Crystal & Symmetry & Functional & Remark & Calculated electronic band gap [eV] \\
\hline
Ag2GaAlS4 & I-4 & an optimally tuned hybrid with spin-orbit coupling & - & 3.25 \\
C4H6ON2S2 & P-1 & HSE & - & 3.74 \\
BaW2O6(TeO3) & Pnma, No. 62 & HSE & - & 4.26 \\
PrSbO4 & P2_1/c, No. 14 & HSE & 4f levels left out & 4.08 \\